Computed values

We ran PBE+D3(BJ) on orthorhombic AlB₃N₃P (space group Pmm2, no. 25) (at a pressure of 1.5 GPa) and found that its calculated smallest direct gap is 1.430 eV.